Calculated properties

monoclinic Zr$_6$C$_5$ [#12], dilute solid solution of gallium
functional: DFT-r2SCAN
ΔH$_{sol}$(Ga on C site): 1.48 eV
ΔH$_{sol}$(Ga on C site) at saturation: 2.79 eV
ΔV per Ga-for-C substitution: 12.9 Å3